Relaxed structures from a DFT study of these cases:
- an O vacancy with added H near the interface of monoclinic HfO2(001) on amorphous SiO2
- an O vacancy near the interface of monoclinic HfO2(001) on amorphous SiO2

They can include metastable forms and reference structures, such as a clean host or a free molecule. Learned potentials proposed many of the starting structures, and made any amorphous part.

A periodic cell (HHf50O177Si39, net moment 1 μB), relaxed in HSE06:
267
Lattice="11.4649 0 0 0.1224 11.5557 0 0 0 26.6217" pbc="T T T"
O 10.509 1.855 0.113
O 0.531 4.108 0.095
O 2.864 8.666 0.103
O 7.932 8.837 0.098
O 3.449 11.335 0.096
O 1.22 6.766 0.241
O 6.101 4.169 0.313
O 2.781 2.316 0.517
O 9.634 5.328 0.531
O 0.572 9.334 0.519
O 7.443 0.223 0.66
Hf 5.674 11.343 0.68
H 5.186 7.209 0.866
Hf 9.97 9.038 0.973
Hf 3.305 6.769 1.09
Hf 0.785 2.246 1.24
Hf 7.698 4.586 1.239
Hf 9.099 0.829 1.41
Hf 4.728 3.177 1.396
Hf 0.077 5.59 1.613
Hf 2.4 10.124 1.555
Hf 6.855 7.856 1.662
O 1.195 0.332 1.79
O 8.287 2.723 1.797
O 3.648 4.91 1.807
O 5.79 9.635 1.808
O 10.625 7.376 2.027
O 5.469 1.451 2.381
O 10.108 10.698 2.402
O 0.9 3.794 2.564
O 7.793 6.13 2.623
O 3.24 8.373 2.578
O 10.82 1.758 2.747
O 8.577 8.657 2.704
O 6.276 4.033 2.828
O 1.729 6.287 2.771
O 3.874 10.959 2.773
O 3.517 2.836 3.233
O 8.151 0.58 3.295
O 10.357 5.141 3.27
O 1.239 9.753 3.277
O 5.805 7.488 3.396
Hf 0.209 0.009 3.661
Hf 7.148 2.311 3.67
Hf 2.628 4.6 3.713
Hf 9.484 6.983 3.74
Hf 4.858 9.323 3.695
Hf 3.982 1.043 4.035
Hf 1.764 7.952 4.149
Hf 8.665 10.305 4.082
Hf 10.859 3.351 4.176
Hf 6.322 5.661 4.219
O 1.938 0.78 4.42
O 6.657 10.001 4.431
O 8.856 3.062 4.511
O 4.319 5.35 4.52
O 11.239 7.559 4.581
O 5.87 1.321 5.036
O 10.542 10.555 5.045
O 1.31 3.632 5.117
O 3.647 8.247 5.149
O 8.227 5.939 5.187
O 11.153 1.468 5.341
O 4.391 10.711 5.33
O 6.611 3.783 5.396
O 2.058 6.079 5.403
O 8.958 8.392 5.369
O 3.601 2.043 5.906
O 1.368 8.983 5.924
O 8.277 11.291 5.911
O 10.504 4.372 5.98
O 5.949 6.626 6.046
Hf 1.6 1.734 6.288
Hf 10.857 8.622 6.347
Hf 6.282 10.958 6.28
Hf 8.489 4.057 6.364
Hf 3.924 6.356 6.376
Hf 9.9 0.413 6.71
Hf 5.321 2.748 6.722
Hf 3.123 9.658 6.738
Hf 0.777 5.064 6.798
Hf 7.706 7.347 6.81
O 2.149 11.444 7.044
O 8.97 2.227 7.133
O 6.722 9.129 7.102
O 4.379 4.537 7.154
O 11.318 6.856 7.242
O 10.881 10.277 7.645
O 6.208 1.041 7.655
O 1.656 3.352 7.72
O 8.576 5.649 7.801
O 4.003 7.96 7.765
O 0.108 1.285 7.947
O 4.788 10.518 7.924
O 7.027 3.619 8
O 2.453 5.916 8.035
O 9.358 8.191 8.032
O 8.825 0.074 8.513
O 4.285 2.429 8.54
O 2.014 9.3 8.502
O 11.165 4.707 8.629
O 6.665 7.031 8.681
Hf 7.915 1.866 8.904
Hf 5.67 8.806 8.937
Hf 1.095 11.109 8.872
Hf 3.329 4.206 8.974
Hf 10.236 6.509 9.075
Hf 4.706 0.593 9.284
Hf 0.165 2.888 9.376
Hf 7.106 5.203 9.448
Hf 9.381 9.829 9.36
Hf 2.494 7.557 9.452
O 2.711 0.254 9.666
O 7.394 9.532 9.729
O 9.641 2.435 9.869
O 5.099 4.887 9.866
O 0.534 7.102 9.924
O 11.26 10.133 10.2
O 6.59 0.841 10.253
O 2.026 3.176 10.309
O 8.967 5.38 10.416
O 4.428 7.737 10.388
O 0.47 0.99 10.547
O 7.344 3.288 10.535
O 5.142 10.227 10.509
O 2.836 5.599 10.632
O 9.698 7.915 10.725
O 4.322 1.617 11.067
O 2.114 8.834 11.104
O 8.972 10.951 11.133
O 11.257 3.86 11.257
Hf 2.325 1.207 11.526
O 6.715 6.117 11.514
Hf 9.223 3.619 11.592
Hf 4.71 5.921 11.625
Hf 7.066 10.453 11.602
Hf 0.119 8.248 11.708
Hf 6.132 2.196 11.794
Hf 10.758 11.531 11.829
Hf 3.856 9.464 11.896
Hf 1.559 4.587 12.029
O 3.025 11.137 12.344
Hf 8.414 7.023 12.383
O 7.531 8.754 12.371
O 5.012 3.853 12.488
O 1.464 6.87 12.569
O 11.015 9.834 12.706
O 9.636 1.644 12.799
O 2.545 2.886 12.847
O 7.206 0.667 12.877
O 7.615 3.065 13.043
O 4.006 7.705 12.995
O 9.353 4.934 13.093
O 5.458 10.504 13.083
O 0.69 0.646 13.151
O 10.484 7.064 13.168
O 3.288 5.387 13.265
Si 4.001 3.104 13.541
O 4.781 1.597 13.599
Si 8.247 1.699 13.646
O 0.478 4.776 13.649
Si 2.718 6.878 13.585
Si 10.592 5.578 13.933
Si 5.032 0.049 14.232
O 1.6 9.813 14.263
O 8.062 6.92 14.359
Si 0.82 11.27 14.462
O 3.903 3.523 15.052
O 2.304 7.398 15.061
O 10.78 11.005 15.057
O 3.919 11.051 15.069
O 8.194 1.675 15.269
O 6.133 0.246 15.384
O 10.421 5.388 15.532
Si 1.614 8.789 15.531
O 8.965 9.085 15.561
O 1.505 0.394 15.714
Si 8.213 7.647 15.77
O 11.534 8.634 15.951
Si 10.351 9.756 16.007
Si 6.886 1.381 16.234
Si 2.895 11.116 16.297
O 5.994 2.732 16.442
O 6.757 7.863 16.413
Si 4.603 3.578 16.491
O 2.454 9.588 16.673
O 4.771 5.15 16.795
O 8.997 6.855 16.976
Si 10.24 5.835 17.069
O 3.517 2.957 17.5
O 10.234 10.305 17.503
O 3.404 0.312 17.563
O 0.111 6.579 17.593
O 4.556 7.707 17.639
O 7.206 0.768 17.692
Si 6.064 8.314 17.781
Si 4.171 6.153 17.922
O 6.302 9.899 17.882
O 2.588 6.002 18.085
O 10.019 4.645 18.188
Si 3.067 1.683 18.364
O 1.494 1.697 18.689
Si 7.03 11.079 18.714
Si 1.182 6.363 18.772
Si 10.061 10.572 19.07
O 6.622 7.686 19.18
O 4.908 5.682 19.276
O 10.737 0.362 19.444
O 8.465 10.678 19.367
O 1.329 7.699 19.649
O 3.968 1.727 19.683
Si 10.704 4.358 19.661
O 0.646 5.161 19.707
Si 0.381 1.455 19.843
O 10.75 9.374 19.92
O 5.959 11.402 19.875
O 11.014 2.818 19.986
Si 6.101 6.431 20.052
O 7.331 5.428 20.283
Si 0.727 8.91 20.502
O 1.821 10.114 20.455
Si 4.818 0.797 20.681
O 9.764 4.851 20.88
O 1.184 0.991 21.193
O 5.816 1.744 21.508
Si 8.302 5.019 21.506
O 5.453 6.829 21.492
O 3.804 11.546 21.545
Si 2.202 11.232 21.578
O 5.185 4.21 22.026
O 7.723 3.62 22.14
O 0.544 8.483 22.058
Si 6.228 3.019 22.381
Si 5.039 5.722 22.598
O 8.297 6.234 22.6
O 1.728 10.607 23.017
O 3.583 5.904 23.217
Si 0.749 9.343 23.408
O 6.055 5.841 23.846
O 6.072 2.463 23.903
Si 7.442 6.627 23.934
O 10.788 9.842 23.953
O 7.154 8.181 24.23
O 10.144 0.73 24.341
O 11.304 3.005 24.439
O 1.778 4.73 24.469
O 8.293 10.431 24.491
O 3.535 1.448 24.594
O 1.33 8.416 24.599
Si 3.296 5.209 24.662
O 10.775 5.524 24.784
Si 9.815 10.792 24.803
Si 4.83 2.424 24.915
O 4.188 3.89 24.946
Si 0.381 4.378 25.103
Si 11.115 1.631 25.22
O 8.223 6.01 25.203
Si 7.291 9.421 25.282
O 1.139 1.074 25.689
O 5.951 10.2 25.678
Si 9.712 6.227 25.77
O 3.577 6.194 25.863
Si 2.775 1.111 25.986
O 10.176 7.729 26.021
Si 1.366 8.258 26.197
O 5.216 1.808 26.381
O 9.969 10.78 26.419

A periodic cell (HHf50O177Si39, charge -1), relaxed in HSE06:
267
Lattice="11.4649 0 0 0.1224 11.5557 0 0 0 26.6217" pbc="T T T"
O 10.504 1.847 0.115
O 0.535 4.06 0.102
O 1.056 6.69 0.127
O 7.896 8.867 0.125
O 3.431 11.295 0.083
O 2.87 8.574 0.157
O 6.103 4.09 0.308
H 7.112 6.379 0.385
O 2.787 2.289 0.532
O 9.624 5.315 0.492
O 0.583 9.287 0.534
O 7.437 0.223 0.663
Hf 5.675 11.331 0.677
Hf 9.942 9.016 0.974
Hf 3.727 6.835 1.071
Hf 0.783 2.236 1.246
Hf 7.682 4.615 1.224
Hf 9.093 0.837 1.416
Hf 4.715 3.177 1.411
Hf 0.119 5.604 1.588
Hf 6.76 7.802 1.614
Hf 2.386 10.088 1.565
O 1.189 0.31 1.791
O 8.288 2.726 1.807
O 3.652 4.943 1.813
O 5.79 9.622 1.813
O 10.6 7.362 2.01
O 5.459 1.449 2.386
O 10.111 10.712 2.406
O 0.907 3.779 2.567
O 7.75 6.131 2.636
O 3.265 8.357 2.614
O 8.594 8.67 2.724
O 10.818 1.759 2.751
O 6.264 4.029 2.835
O 3.867 10.963 2.767
O 1.637 6.276 2.856
O 3.514 2.852 3.245
O 8.15 0.585 3.299
O 10.329 5.135 3.254
O 1.24 9.744 3.288
O 5.914 7.581 3.52
Hf 0.2 0.004 3.653
Hf 7.152 2.32 3.659
Hf 2.611 4.63 3.7
Hf 9.471 6.987 3.718
Hf 4.859 9.333 3.715
Hf 3.975 1.05 4.026
Hf 1.758 7.934 4.148
Hf 8.663 10.3 4.072
Hf 10.85 3.374 4.157
Hf 6.31 5.68 4.211
O 1.931 0.789 4.416
O 6.649 10.074 4.427
O 8.85 3.063 4.523
O 4.304 5.401 4.511
O 11.216 7.577 4.582
O 5.861 1.335 5.042
O 1.298 3.646 5.121
O 10.539 10.554 5.053
O 8.222 5.943 5.193
O 3.645 8.253 5.174
O 11.146 1.47 5.342
O 4.377 10.723 5.339
O 6.601 3.793 5.4
O 2.053 6.088 5.436
O 8.938 8.401 5.382
O 3.592 2.046 5.91
O 1.36 8.98 5.937
O 8.279 11.296 5.929
O 10.497 4.384 5.981
O 5.947 6.598 6.085
Hf 1.59 1.745 6.273
Hf 10.845 8.632 6.337
Hf 6.282 10.978 6.273
Hf 8.48 4.071 6.354
Hf 3.922 6.369 6.381
Hf 9.895 0.424 6.702
Hf 5.314 2.756 6.71
Hf 3.112 9.665 6.734
Hf 0.768 5.072 6.792
Hf 7.699 7.354 6.8
O 2.133 11.452 7.045
O 8.966 2.24 7.14
O 4.355 4.535 7.149
O 6.7 9.132 7.094
O 11.305 6.863 7.247
O 6.207 1.058 7.661
O 1.647 3.363 7.724
O 10.873 10.29 7.652
O 8.571 5.66 7.812
O 3.995 7.972 7.78
O 4.78 10.533 7.929
O 0.102 1.299 7.952
O 7.019 3.634 8.002
O 9.35 8.203 8.038
O 2.447 5.927 8.051
O 8.825 0.091 8.524
O 4.279 2.436 8.543
O 2.008 9.312 8.512
O 11.154 4.716 8.637
O 6.665 7.048 8.699
Hf 7.909 1.879 8.896
Hf 5.665 8.818 8.929
Hf 1.087 11.12 8.865
Hf 3.32 4.211 8.967
Hf 10.23 6.521 9.067
Hf 4.703 0.603 9.277
Hf 0.158 2.897 9.37
Hf 7.1 5.214 9.44
Hf 2.489 7.566 9.447
Hf 9.378 9.842 9.351
O 2.706 0.263 9.668
O 7.39 9.553 9.721
O 9.635 2.446 9.877
O 5.091 4.9 9.863
O 0.527 7.115 9.927
O 11.255 10.139 10.207
O 6.584 0.848 10.256
O 2.017 3.182 10.311
O 8.956 5.399 10.432
O 4.42 7.744 10.396
O 0.464 0.997 10.549
O 7.336 3.299 10.536
O 5.136 10.234 10.511
O 2.828 5.603 10.638
O 9.692 7.927 10.727
O 4.316 1.626 11.069
O 2.107 8.846 11.11
O 8.966 10.958 11.14
O 11.251 3.871 11.261
Hf 2.321 1.211 11.518
O 6.705 6.122 11.52
Hf 9.217 3.631 11.588
Hf 4.703 5.932 11.618
Hf 7.061 10.459 11.594
Hf 0.115 8.263 11.703
Hf 6.127 2.204 11.788
Hf 10.751 11.539 11.826
Hf 3.849 9.47 11.893
Hf 1.555 4.591 12.021
Hf 8.411 7.026 12.358
O 7.524 8.756 12.361
O 3.022 11.147 12.351
O 5.005 3.856 12.491
O 1.459 6.886 12.574
O 11.012 9.847 12.715
O 9.629 1.648 12.806
O 2.535 2.89 12.844
O 7.195 0.674 12.881
O 7.607 3.074 13.044
O 4.002 7.716 13
O 9.354 4.933 13.102
O 5.457 10.503 13.085
O 0.676 0.65 13.158
O 10.479 7.071 13.159
O 3.285 5.394 13.267
Si 3.991 3.102 13.534
O 4.771 1.597 13.599
Si 8.238 1.707 13.645
Si 2.715 6.885 13.582
O 0.481 4.786 13.65
Si 10.595 5.589 13.924
Si 5.023 0.05 14.227
O 8.052 6.919 14.341
O 1.597 9.815 14.264
Si 0.807 11.268 14.46
O 3.881 3.505 15.05
O 2.311 7.401 15.066
O 3.915 11.044 15.069
O 10.776 10.996 15.078
O 8.18 1.685 15.27
O 6.118 0.254 15.386
O 10.435 5.415 15.528
Si 1.613 8.789 15.528
O 8.962 9.07 15.572
O 1.499 0.398 15.708
Si 8.191 7.636 15.754
O 11.533 8.617 15.94
Si 10.351 9.736 16.014
Si 6.873 1.388 16.233
Si 2.886 11.12 16.29
O 5.981 2.741 16.447
O 6.731 7.869 16.383
Si 4.585 3.583 16.484
O 2.44 9.595 16.676
O 4.734 5.163 16.763
O 8.945 6.823 16.968
Si 10.215 5.836 17.064
O 3.507 2.969 17.507
O 10.243 10.262 17.52
O 3.401 0.321 17.553
O 11.511 6.618 17.631
O 4.532 7.718 17.613
O 7.197 0.767 17.689
Si 6.047 8.307 17.76
Si 4.127 6.167 17.887
O 6.304 9.889 17.881
O 2.54 6.033 18.038
O 10.019 4.616 18.154
Si 3.066 1.686 18.362
O 1.493 1.696 18.69
Si 7.027 11.073 18.71
Si 1.15 6.375 18.772
O 6.598 7.652 19.148
Si 10.064 10.556 19.081
O 4.845 5.678 19.243
O 10.74 0.352 19.434
O 8.464 10.676 19.362
Si 10.691 4.343 19.634
O 3.972 1.725 19.677
O 0.635 5.146 19.685
O 1.317 7.689 19.675
Si 0.38 1.446 19.843
O 5.954 11.394 19.868
O 11.005 2.807 19.978
Si 6.061 6.397 20.014
O 10.746 9.373 19.955
O 7.274 5.365 20.211
Si 0.726 8.905 20.534
O 1.821 10.109 20.464
Si 4.821 0.796 20.679
O 9.728 4.847 20.826
O 1.183 0.985 21.191
Si 8.262 5.022 21.447
O 5.827 1.74 21.494
O 5.424 6.803 21.452
O 3.805 11.548 21.54
Si 2.204 11.229 21.587
O 5.168 4.193 22.02
O 7.708 3.634 22.129
O 0.565 8.481 22.088
Si 6.221 3.015 22.384
O 8.239 6.294 22.464
Si 5.032 5.712 22.584
O 1.743 10.609 23.026
O 3.584 5.892 23.216
Si 0.772 9.342 23.445
O 6.071 5.848 23.805
O 6.064 2.442 23.897
Si 7.465 6.633 23.869
O 10.806 9.847 23.962
O 7.172 8.172 24.234
O 10.148 0.728 24.347
O 11.32 3.008 24.44
O 1.824 4.706 24.511
O 8.305 10.421 24.497
O 3.524 1.45 24.598
O 1.372 8.435 24.63
Si 3.33 5.213 24.679
O 10.837 5.539 24.774
Si 9.826 10.787 24.818
Si 4.83 2.41 24.926
O 4.221 3.89 24.956
O 8.319 5.928 25.019
Si 0.409 4.376 25.122
Si 11.117 1.635 25.224
Si 7.295 9.415 25.291
O 1.138 1.067 25.691
Si 9.726 6.215 25.734
O 5.946 10.203 25.66
O 3.664 6.231 25.841
Si 2.773 1.09 25.994
O 10.076 7.748 25.99
Si 1.371 8.179 26.23
O 5.2 1.772 26.382
O 9.979 10.774 26.43

A periodic cell (Hf50O177Si39, charge +2), relaxed in r2SCAN:
266
Lattice="11.4649 0 0 0.1224 11.5557 0 0 0 26.6217" pbc="T T T"
O 10.545 1.866 0.093
O 2.658 8.645 0.134
O 3.492 11.36 0.084
O 0.508 4.101 0.197
O 1.187 6.713 0.277
O 9.661 5.464 0.426
O 6.663 6.077 0.486
O 2.758 2.3 0.562
O 0.496 9.406 0.618
Hf 5.631 11.246 0.746
O 7.401 0.097 0.81
Hf 9.937 9.114 1.015
Hf 3.052 6.813 1.167
Hf 0.745 2.236 1.293
Hf 7.848 4.735 1.258
Hf 9.081 0.846 1.386
Hf 2.359 10.118 1.536
Hf 4.505 3.114 1.554
Hf 6.931 7.76 1.562
O 8.22 2.732 1.653
Hf 11.478 5.561 1.68
O 5.751 9.412 1.681
O 1.188 0.327 1.795
O 3.559 4.913 1.819
O 10.565 7.389 2.03
O 10.079 10.682 2.412
O 5.393 1.431 2.467
O 0.854 3.771 2.633
O 6.201 4.053 2.566
O 3.22 8.337 2.571
O 10.764 1.734 2.743
O 7.893 6.092 2.686
O 8.494 8.638 2.671
O 3.967 10.891 2.703
O 1.641 6.282 2.811
O 3.421 2.791 3.247
O 5.731 7.366 3.195
O 8.161 0.626 3.313
O 10.292 5.12 3.273
O 1.253 9.753 3.293
Hf 7.096 2.313 3.614
Hf 0.194 0 3.687
Hf 4.861 9.242 3.671
Hf 2.556 4.609 3.782
Hf 9.481 7.008 3.796
Hf 3.98 0.959 4.086
Hf 8.637 10.32 4.087
Hf 10.823 3.32 4.215
Hf 6.284 5.634 4.209
Hf 1.742 7.966 4.196
O 1.929 0.736 4.422
O 8.805 3.089 4.447
O 6.631 9.967 4.366
O 4.296 5.298 4.503
O 11.238 7.539 4.6
O 5.879 1.304 5.035
O 10.532 10.544 5.042
O 3.651 8.233 5.128
O 1.291 3.622 5.154
O 8.201 5.939 5.195
O 11.137 1.463 5.334
O 6.556 3.778 5.292
O 4.374 10.694 5.301
O 2.045 6.07 5.408
O 8.94 8.405 5.354
O 3.588 2.022 5.897
O 1.353 8.975 5.942
O 8.252 11.256 5.902
O 10.469 4.356 5.987
O 5.917 6.658 5.958
Hf 1.582 1.715 6.319
Hf 6.259 10.942 6.291
Hf 8.45 4.05 6.353
Hf 3.904 6.336 6.395
Hf 10.829 8.615 6.383
Hf 9.878 0.398 6.727
Hf 5.309 2.728 6.725
Hf 0.754 5.045 6.84
Hf 7.684 7.334 6.82
Hf 3.115 9.645 6.76
O 2.147 11.433 7.046
O 8.934 2.21 7.089
O 4.384 4.532 7.143
O 6.696 9.114 7.074
O 11.305 6.848 7.242
O 6.19 1.013 7.642
O 10.869 10.26 7.65
O 1.646 3.323 7.729
O 8.558 5.624 7.792
O 3.991 7.936 7.752
O 0.083 1.266 7.94
O 4.766 10.502 7.916
O 6.99 3.606 7.957
O 2.433 5.893 8.036
O 9.328 8.179 8.014
O 8.806 0.066 8.505
O 4.269 2.416 8.525
O 2.005 9.288 8.506
O 11.153 4.697 8.637
O 6.629 7.009 8.646
Hf 7.898 1.859 8.905
Hf 1.083 11.099 8.897
Hf 3.32 4.195 8.997
Hf 5.65 8.798 8.951
Hf 10.214 6.505 9.096
Hf 4.686 0.585 9.298
Hf 0.153 2.873 9.397
Hf 9.368 9.812 9.381
Hf 7.088 5.191 9.459
Hf 2.483 7.545 9.478
O 2.693 0.247 9.669
O 7.375 9.52 9.712
O 9.62 2.433 9.845
O 5.084 4.869 9.862
O 0.52 7.083 9.926
O 6.581 0.835 10.243
O 11.257 10.12 10.207
O 2.024 3.167 10.313
O 8.961 5.373 10.41
O 4.427 7.728 10.38
O 0.449 0.984 10.549
O 7.322 3.285 10.522
O 5.122 10.228 10.507
O 2.825 5.6 10.639
O 9.677 7.929 10.697
O 4.306 1.611 11.067
O 2.108 8.829 11.107
O 8.957 10.949 11.125
O 11.245 3.836 11.264
O 6.704 6.103 11.491
Hf 2.3 1.205 11.553
Hf 9.208 3.609 11.606
Hf 4.695 5.903 11.649
Hf 7.045 10.459 11.608
Hf 0.105 8.246 11.718
Hf 6.118 2.187 11.802
Hf 10.742 11.528 11.85
Hf 3.855 9.459 11.914
Hf 1.55 4.58 12.051
O 3.018 11.132 12.345
Hf 8.385 7.018 12.393
O 7.508 8.753 12.352
O 4.997 3.849 12.489
O 1.452 6.877 12.585
O 10.978 9.82 12.71
O 9.626 1.651 12.791
O 7.204 0.66 12.873
O 2.536 2.881 12.864
O 7.597 3.063 13.043
O 4.011 7.685 12.986
O 0.693 0.652 13.145
O 9.338 4.926 13.095
O 10.455 7.064 13.139
O 5.449 10.505 13.087
O 3.271 5.38 13.278
O 4.771 1.588 13.608
Si 3.995 3.098 13.565
O 0.458 4.77 13.649
Si 2.711 6.879 13.601
Si 8.239 1.697 13.656
Si 10.578 5.589 13.93
Si 5.027 0.038 14.258
O 8.002 6.918 14.343
O 1.603 9.831 14.257
Si 0.836 11.296 14.48
O 10.787 11.025 15.048
O 3.905 3.536 15.069
O 2.315 7.414 15.073
O 3.922 11.016 15.09
O 8.199 1.673 15.274
O 6.138 0.247 15.395
O 10.419 5.46 15.524
Si 1.6 8.802 15.531
O 8.945 9.091 15.485
O 1.531 0.429 15.716
Si 8.16 7.676 15.75
O 11.507 8.619 15.891
Si 10.33 9.751 15.965
Si 6.889 1.386 16.25
Si 2.9 11.126 16.326
O 6.007 2.748 16.439
O 6.71 7.937 16.389
Si 4.617 3.599 16.51
O 2.403 9.611 16.696
O 4.78 5.175 16.817
O 8.923 6.874 16.961
Si 10.192 5.884 17.064
O 3.54 2.976 17.527
O 10.195 10.265 17.472
O 3.439 0.323 17.581
O 11.477 6.674 17.646
O 4.506 7.74 17.612
O 7.205 0.776 17.71
Si 6.016 8.341 17.778
Si 4.102 6.189 17.897
O 6.253 9.925 17.928
O 2.51 6.037 17.97
O 9.999 4.635 18.117
Si 3.098 1.696 18.388
O 1.519 1.698 18.69
Si 7.026 11.091 18.742
Si 1.144 6.378 18.752
Si 10.058 10.544 19.041
O 6.561 7.669 19.17
O 4.744 5.747 19.316
O 10.761 0.325 19.395
O 8.467 10.664 19.369
Si 10.688 4.333 19.582
O 0.637 5.126 19.645
O 3.996 1.754 19.717
O 1.35 7.664 19.697
Si 0.376 1.442 19.81
O 10.979 2.793 19.932
O 10.751 9.343 19.889
O 5.997 11.451 19.935
Si 6.013 6.421 20.04
O 7.209 5.353 20.202
Si 0.722 8.9 20.498
O 1.816 10.109 20.461
Si 4.822 0.815 20.731
O 9.719 4.844 20.774
O 1.159 0.998 21.185
Si 8.26 5.034 21.386
O 5.456 6.809 21.533
O 3.666 0.001 21.566
Si 2.185 11.245 21.569
O 5.778 1.735 21.652
O 7.716 3.67 22.137
O 0.509 8.51 22.069
O 5.152 4.203 22.156
Si 6.246 3.038 22.447
O 8.296 6.343 22.38
Si 5.12 5.734 22.688
O 1.707 10.643 23.028
Si 0.73 9.38 23.407
O 3.737 5.933 23.467
Si 7.564 6.756 23.767
O 6.244 5.844 23.86
O 6.18 2.566 24.022
O 10.766 9.887 23.979
O 7.152 8.286 24.094
O 10.166 0.807 24.328
O 11.485 3.053 24.469
O 8.276 10.542 24.495
O 1.3 8.456 24.612
O 3.679 1.628 24.73
O 2.096 4.65 24.849
O 11.075 5.59 24.787
Si 9.81 10.875 24.794
Si 3.565 5.301 24.945
O 8.553 6.306 24.949
Si 5.004 2.532 25.102
Si 11.182 1.664 25.198
Si 0.581 4.384 25.199
Si 7.309 9.454 25.216
O 4.527 4.051 25.423
O 1.185 1.028 25.638
Si 9.96 6.355 25.654
O 5.967 10.193 25.705
Si 2.786 1.133 25.986
O 10.571 7.824 26.004
O 3.842 6.39 26.067
Si 1.073 8.248 26.199
O 9.929 10.852 26.428
O 5.422 1.978 26.583
O 8.021 8.769 26.612
